{"compound": "In₅N₂As₂Sb (010)", "space_group": "Cm, No. 8", "system": "8.0 Å thick layer", "method": "HSE06", "computed Eg [eV]": 1.16}
{"compound": "Sc₃FeC₄ (010)", "space_group": "Immm, No. 71", "system": "6.5 Å thick layer", "method": "HSE06", "computed Eg [eV]": 0.00, "measured": "bulk Sc3FeC4 (Immm): band gap 0 eV (a metal, no gap)"}
{"compound": "AgCu₉ (100)", "space_group": "C2/m, No. 12", "system": "16.2 Å thick layer", "method": "r2SCAN+D4", "computed Eg [eV]": 0.00}
{"compound": "In₃NP₂", "space_group": "Cmc2₁, No. 36", "method": "vdW-DF-C09", "computed Eg [eV]": 0.00}
{"compound": "RuRhPtAl₃ (010)", "space_group": "Amm2, No. 38", "system": "4.2 Å thick layer", "method": "HSEsol", "computed Eg [eV]": 0.00}
{"compound": "CuSnSb₂", "space_group": "I4̄2d, No. 122", "method": "HSE06", "computed Eg [eV]": 0.00}
{"compound": "La2AgZn", "space_group": "Pm", "method": "vdW-DF2", "computed Eg [eV]": 0.00}
{"compound": "La₃Cu₂Zn (110)", "space_group": "P4/mmm, No. 123", "system": "7.7 Å thick layer", "method": "HISS", "computed Eg [eV]": 0.00}